| formula | space group | method | remark | magnetic moment [μB/atom] |
|---|---|---|---|---|
| tetragonal K$_{2}$CaH$_{2}$I$_{2}$ | I4/mmm, #139 | optB86b-vdW | - | 0.0 |
| cubic NaLuPd$_{6}$O$_{8}$ | Pm$\bar{3}$, #200 | r2SCAN | - | 0.0 |
| Pd5HgSb | P4/mmm | r2SCAN | - | 0.0 |
| rock-salt MnTe | Fm-3m | r²SCAN+rVV10 | - | 0.0 |
| Mg4SbS2Br | I-42m | r²SCAN+rVV10 | - | 0.0 |
| tetragonal MoNi$_{5}$Al$_{6}$ | P4/mmm, #123 | r2SCAN | - | 0.0 |
| rhombohedral CaAu$_{3}$P$_{2}$ | R$\bar{3}$m, #166 | r²SCAN+rVV10 | - | 0.0 |
| monoclinic Li$_{4}$CuCl$_{5}$ | C2/c, #15 | r²SCAN+rVV10 | - | 0.0 |
| tetragonal ordered HfTe$_{0.5}$Se$_{0.5}$ | P4mm, #99 | r²SCAN+rVV10 | - | 0.0 |
| orthorhombic La$_{2}$ThGa | Cmcm, #63 | r2SCAN | - | 0.0 |
| Na4SrP2 | R-3m | r²SCAN+rVV10 | - | 0.0 |
| hexagonal LaTiSi$_{3}$ | P6$_{3}$/mmc, #194 | r2SCAN | - | 0.0 |
| hexagonal Cd(OH)Cl | P6$_{3}$mc, #186 | r²SCAN+rVV10 | - | 0.0 |
| monoclinic Sn$_{2}$P$_{2}$Se$_{6}$ | P2$_{1}$/c, #14 | r²SCAN+rVV10 | - | 0.0 |
| Sr4SnS5 | I4/m | r²SCAN+rVV10 | - | 0.0 |
| tetragonal LaCuBeSi$_{2}$ | I$\bar{4}$m2, #119 | r2SCAN | - | 0.0 |
| monoclinic Li$_{3}$UO$_{4}$ | C2/m, #12 | r²SCAN+U | - | 0.0 |
| tetragonal Zr$_{2}$SiAs$_{3}$ | P$\bar{4}$m2, #115 | PBE | - | 0.0 |
| rhombohedral NaC$_{8}$ | R3m, #160 | r²SCAN+rVV10 | - | 0.0 |
| rhombohedral LiUCl$_{6}$ | R$\bar{3}$, #148 | r²SCAN+rVV10 | the magnetic order is undecided | 0.1 |
| tetragonal ZrTi$_{2}$Hg | P4$_{2}$/mmc, #131 | PBEsol | - | 0.0 |
| tetragonal YSe$_{2}$ | P4/nmm, #129 | optB86b-vdW | - | 0.0 |
| hexagonal Hf$_{2}$InB | P6$_{3}$/mmc, #194 | r2SCAN | - | 0.0 |
| cubic AgSbTe$_{2}$ | Fd$\bar{3}$m, #227 | r²SCAN+rVV10 | - | 0.0 |
| natisite-type Li$_{2}$TiSiO$_{5}$ | - | r2SCAN | - | 0.0 |
| LiOs2Be7Si2 | Cm | r2SCAN | - | 0.0 |
| rhombohedral RbBiF$_{4}$ | R$\bar{3}$m, #166 | r2SCAN | - | 0.0 |
| LaTiO3F | Cmc21 | r2SCAN | - | 0.0 |
| La6LuIn | Fm-3m | r2SCAN | - | 0.0 |
| cubic CaTlBi | F$\bar{4}$3m, #216 | r2SCAN | - | 0.0 |
| hexagonal Li$_{2}$ScAgB$_{4}$ | P$\bar{6}$m2, #187 | r²SCAN+rVV10 | - | 0.0 |
| TiBr2F2 | I4/mmm | r²SCAN+D4 | - | 0.0 |